Calculated properties

crystal  symmetry  system  functional  remark  WF [eV]
breithauptite (nickel monoantimonide)  -  (112̄0) surface, 3.9 Å slab  PBEsol  -  4.34
(110)-oriented Ni₃Cu₂Al₅ surface  P4/mmm, #123  4.1 Å slab  WC  -  4.53
(010)-oriented AgCuO₂ surface  C2/m, #12  4.2 Å slab  LDA  -  5.62
titanium dihydride  -  film, in (101) orientation,, approximately 8 Å thick, with F on the outermost H sites  LDA  -  4.42
(100)-oriented MnP-type chromium monophosphide surface  -  10.6 Å slab  r2SCAN  doubtful  4.97
SnSi3CGe3  Cm  (010) surface, 7.6 Å film  PBEsol  doubtful  4.55
(001)-oriented rock-salt yttrium monoselenide surface  -  11.4 Å slab  optB86b-vdW  -  3.00
(101̄0)-oriented Re₂C surface  P6₃/mmc, #194  7.4 Å slab  PBE  -  5.02
monoclinic CoGe  C2/m  (100) surface, 5.7 Å film  PBEsol  -  4.53
(0001)-oriented V₂Mn surface  P3̄m1, #164  7.8 Å slab  LDA  doubtful  4.07
(101̄0)-oriented W₂Ta surface  P3̄m1, #164  11.8 Å slab  r2SCAN  -  4.23
yuanjiangite (AuSn)  -  (101̄0) surface, 11.3 Å slab  LDA  -  4.45